At the HSE06 hybrid DFT level, H interstitial near the m-HfO<sub>2</sub>(001)/a-SiO<sub>2</sub> interface (3.2 Å into the amorphous SiO2 from interface 2, bonded to 1 O at charge +1, bonded to 1 Si at charge -1) (remark: one site in one model; a metastable level; its depth differs with its charge; this method missed its lab check) shows a transition level above valence band of monoclinic HfO2 (0/-1) of 3.39 eV, a transition level below conduction band of monoclinic HfO2 (0/-1) of 2.29 eV, a transition level above valence band of amorphous SiO2 (0/-1) of 4.00 eV and a transition level below conduction band of amorphous SiO2 (0/-1) of 3.47 eV.